First-principles data

rev-vdW-DF2 predicts that a neutral Ta vacancy (next to 8 Ta) in Ti2Ta5Nb (I4/mmm) (32-atom cell, from the pure elements) (remark: doubtful: it includes the strain energy of another functional's geometry) has a formation enthalpy of 2.66 eV.

GGA-PBEsol predicts that a neutral H interstitial (H_i) in Ga3BAs4 (P3m1, no. 156) (32-atom cell, from the pure elements) has a formation enthalpy of 0.04 eV.